DFT results

Calculations on Rb$_{2}$SnF$_{6}$ (rubidium hexafluorostannate) in P-3m1 with r2SCAN shifted to the HSE06 gap yield a static refractive index n(0) of 1.45, an electronic contribution to the dielectric constant of 2.10, a n at 589 nm of 1.46, a long-wavelength birefringence of 0.013, a birefringence at a wavelength of 589 nm of 0.013 and a ν$_{d}$ of 97.
Calculations on Nb$_{2}$Se$_{9}$ in C2/c with HSE yield a calculated direct band gap of 1.45 eV and a calculated energy gap including spin-orbit interaction of 1.39 eV.